Calculated properties

Compound & Symmetry & Theory & Formation enthalpy [eV per atom] \\
\hline
NaBa4O4 & I4/m & r²SCAN & -2.3 \\